DFT results

crystal; space group; method; remark; net spin moment [μB per atom]
LuO(OH); I4/m; r2SCAN meta-GGA; -; 0.00
Al2HgS4; #112; r2SCAN+rVV10; -; 0.00
Nb2Ba2O5N; #6; r2SCAN meta-GGA; -; 0.00
Ti3Zn2Mg2O10; #15; HSE06 hybrid DFT; -; 0.00
Ga2Zr2SrO; #59; r2SCAN meta-GGA; -; 0.00
GdNaGe38Se32S8; #1; r2SCAN meta-GGA; the magnetic order is undecided; 0.09
CaCd2P2; P-3m1; r2SCAN+rVV10; -; 0.00
ilmenite BiAgO3; -; HSE06 hybrid DFT; -; 0.00
Ir2HoP2; #139; r2SCAN meta-GGA; 4f moments left out; 0.00
Ag3CrGe12Te16; R3m; r2SCAN meta-GGA; the magnetic order is undecided; 0.00
WNb6Ti30N39; #162; r2SCAN meta-GGA; -; 0.00
RhAlCaO4; #62; r2SCAN meta-GGA; -; 0.00
Ca2SnO4; Pbam; r2SCAN+rVV10; -; 0.00
ZnRh2Te; #139; r2SCAN meta-GGA; -; 0.18
Al2HgO4; #227; r2SCAN+rVV10; -; 0.00
Pt3Pd12IrSb16; #164; r2SCAN meta-GGA; -; 0.00